DFT results

According to r2SCAN meta-GGA, Sc3GaO in C2/c has a minimum Sc–O interatomic distance of 2.07 Å and a minimum Sc–Ga interatomic distance of 2.84 Å.
At the r2SCAN+rVV10 level, AuKI3 in P2_1/c, No. 14 shows an electron effective mass me* at 2° from the (001) normal of 0.13 m_e, a conduction-band effective mass at 2° from the a axis of 0.99 m_e and an electron effective mass along b of 1.5 m_e.